Q: What does DFT-PBEsol give for the band of the Si-O stretch of OH bonded to Si (the 3rd highest in wavenumber of 3 such; 2 modes per cell) at the reacting site after the step O-SiHCl2* + H2O → O-SiHCl(OH)* + HCl (earlier: SiHCl3 binds at O-H and loses Cl as HCl) on amorphous SiO2 with 4.1 OH per nm² (1.5 nm² cell) (remark: not checked against measurements; one small patch, and a learned potential made the glass; the product may have lower forms)?
A: The infrared intensity (per cell, field normal to the surface) is 48 km/mol.

Task: estimate the DFT-PBEsol result for substitutional Sb on the Ag site at the 1/2⟨110⟩ edge dislocation in metallic silver (space group Fm-3m) (Burgers vector 1/2⟨110⟩, line along ⟨112⟩, glide plane (111), one defect per 9.9 Å of line) (remark: the same calculation in r2SCAN missed its lab check).
Answer: binding energy to the dislocation (positive if they attract) 0.21 eV

Task: estimate the DD-PBE0 on HSE06 geometries result for a pair made of a zirconium substitutional on hafnium and a fluorine substitutional on oxygen in hafnium(IV) oxide (space group Pca2_1) (charge 0, spin 1/2, on the O site with 3 Hf at a mean 2.10 Å, about C1 symmetry, nucleus: Hf with 7 O at 2.04 to 2.26 Å, 3.48 Å from the atom with the most spin) (remark: hardly checked against measurements for such a metal; the electron may be partly the host's own; the isotropic part lacks core polarization).
Answer: isotropic ¹⁷⁷Hf hyperfine coupling a 8.11 MHz and axial ¹⁷⁷Hf hyperfine coupling b (A∥ = a + 2b) -0.24 MHz

Task: estimate the DFT-r2SCAN result for an O atom (bonded to 3 In and 1 Zn; 3.69 Å from the defect) at an O vacancy (charge +2; the missing O was bonded to 3 In; nearest metals In at 2.0 Å, In at 2.3 Å, Zn at 3.3 Å, In at 3.3 Å and In at 3.6 Å) in amorphous In-Zn oxide (In:Zn = 2:1) (remark: such values missed their lab check; a learned potential made the glass; the structure isn't a minimum in HSE06; includes a lasting rearrangement of the glass).
Answer: quadrupole coupling C_Q of ¹⁷O -2.25 MHz and field-gradient asymmetry η 0.02